[rev-vdW-DF2] an adlayer of NH2 on Si-terminated hexagonal MoSi2(10-11), 1.07 nm² cell (remark: the surface itself rearranges): WF at 7.5 per nm² = 2.40 eV, q_Bader per adsorbate (average, 7.5 nm⁻²) = -0.77 e, WF at 9.4 per nm² = 2.43 eV, q_Bader per adsorbate (average, 9.4 nm⁻²) = -0.78 e, WF at 11.2 per nm² = 2.44 eV, q_Bader per adsorbate (average, 11.2 nm⁻²) = -0.78 e
[r²SCAN+rVV10] vacuum-separated Hf0.5Zr0.5O2 (010) slab containing 6 cation planes and constructed from the non-centrosymmetric orthorhombic structure (space group Pca2_1), polarization along c, alternating Hf and Zr planes, 2 O per 27 Å² cell on each surface replaced by 2 F each (remark: not checked against measurements; it may have no barrier to the lower form; only metastable): average nearest-neighbour bond length in cation plane 1 counted inwards from the surface (mean of upper and lower faces) = 2.102 Å, average nearest-neighbour bond length in cation plane 2 counted inwards from the surface (mean of upper and lower faces) = 2.135 Å, average nearest-neighbour bond length in cation plane 3 counted inwards from the surface (mean of upper and lower faces) = 2.132 Å
[rev-vdW-DF2] iridium monosilicide (IrSi) (Pnma), (201) slab, outer planes as cut: IrSi/IrSi/Ir/Si at depths of 0.0/1.0/1.2/1.6 Å, axes: 5.6 × 3.3 × 6.3 Å (remark: not checked against measurements): E_surf = 2.5 J/m2
[HSE06 ΔSCF on r²SCAN+rVV10 geometries] gaseous benzenethiol (PhSH), C atom (bonded to H and 2 C; C-C 1.39 to 1.40 Å; one of 2 alike), isolated molecule: C 1s core ionization energy (vacuum-level reference, calibrated using one measured peak) = 290.30 eV, C 1s BE shift from C with 4 bonded H neighbors in CH4 vapor = -0.54 eV
[HSE06-D3(BJ)//r²SCAN+rVV10] otherwise unpassivated Si(001)-(2×1), reaction GaCl2* → GaCl* + Cl* (decomposition of an adsorbed fragment; the group's Cl moves to a surface Si atom that is three or more bonds from its site, and its Ga atom bonds to a surface Si atom that is two bonds from its site) at the two atoms of one dimer (Si-GaCl2 and Si-Cl), periodic surface cell, 2.36 nm² (remark: r2SCAN+rVV10 missed its lab check on barriers; a lower path may exist; a state with two lone dangling bonds may have a lower, spin-polarized form; the reference surface isn't in its lowest form): transition-state energy relative to an intermediate = 0.04 eV, reverse activation barrier E_a(rev) = 0.74 eV
[rev-vdW-DF2//r²SCAN+rVV10] bare amorphous Al2O3 surface, reaction Al* + 3 Hacnac(g) → Al vacancy holding 3 H + Al(acnac)3(g) (acnac = 4-iminopent-2-en-2-olate) at a top Al atom (originally bonded to 3 O), 1.11 nm^2 surface supercell (remark: r2SCAN+rVV10 missed its lab check on which materials etch; one patch of a glass that a learned potential made): overall ΔE per removed atom = -2.79 eV
[r²SCAN+rVV10//rev-vdW-DF2] SiH3N(C(CH3)(NCH(CH3)2))(CH(CH3)2) adsorbed on Ni-terminated δ-Ni2Si(100) (axes b < a < c) (remark: the same calculation in rev-vdW-DF2 missed its lab check on binding energies): harmonic Gibbs free energy of adsorption at 10 Pa and 200 °C = -1.65 eV, harmonic Gibbs free energy of adsorption at 10 Pa and 300 °C = -1.32 eV, harmonic Gibbs free energy of adsorption at 10 Pa and 400 °C = -1.00 eV
[LAK on r²SCAN geometries] amorphous In-Ga oxide (In:Ga = 1:1), Ga atom (bonded to 4 O; to 5 O without the defect; 2.65 Å from the defect) at an O vacancy holding one H (charge -1; as H on metal; the missing O was bonded to 3 In and 1 Ga; nearest metals Ga at 1.7 Å, In at 1.8 Å, In at 2.5 Å, Ga at 3.6 Å and Ga at 3.7 Å) (remark: such values missed their lab check; a learned potential made the glass; metals trap two of the electrons, and in HSE06 such forms are almost never as stable as charge +1): ⁷¹Ga NMR quadrupolar coupling parameter C_Q = 26.7 MHz
[r²SCAN+rVV10] vacancy-compensated La-doped Pca2₁ ZrO2, La on 6.25% of cation sites and vacancies on 1.56% of O sites, (111) film, +1% biaxial strain, Zr30La2O63 SQS cell, single domain, axis 1 = long axis, axis 3 ∥ P (fluorite reference): e33 (clamped-ion) = 0.60 C/m2, internal-strain term of e33 = -2.15 C/m2, clamped-ion elastic constant C33 = 399 GPa
[CCSD(T)//ωB97X-D3(BJ)] gas-phase dissociative ionization e⁻ + SnH2(tBu) → SnH2 + tBu⁺ + 2 e⁻ (remark: not checked against measurements): thermochemical reaction threshold ΔE(0 K) = 8.20 eV
[r2SCAN meta-GGA] interstitial H near the interface of SiO2 on the polar faces of GaN, 3.9 Å into the amorphous SiO2 from interface 2, the N face, (000-1), of GaN against SiO2, bonded to 1 O at charge +1, bonded to 1 Ga at charge -1, Fermi level at the VBM of GaN, against H2 molecules (remark: one site in one model; probably a metastable form; not checked against measurements): ΔE_f, charge state 0 = 2.22 eV, ΔE_f, charge state -1 = 2.98 eV
[r²SCAN + a Boltzmann size-effect model] hexagonal close-packed elemental lead, (11-20) single crystal, transport along [0001], fully diffuse surface scattering (p = 0) (remark: not checked against measurements; the phonons aren't converged; the lattice has imaginary phonons at 295 K in one or more functionals): square-wire resistivity at 295 K and 5 nm linewidth = 34.2 μΩ-cm, square-wire resistivity at 295 K and 10 nm linewidth = 29.8 μΩ-cm, square-wire resistivity at 295 K and 20 nm linewidth = 27.3 μΩ-cm